DFT results

crystal & symmetry & theory & unscreened plasma energy of free electrons [eV] & least unscreened plasma energy over polarisations [eV] & plasmonic quality −ε1/ε2 at 633 nm & sunlight absorbed by an opaque piece [%] & daylight through a 10 nm film [%] & width of hyperbolic range [eV] \\
\hline
Au2Al & Pnma & r2SCAN & 6.78 & 5.77 & 0.73 & 25 & 17 & 0.00 \\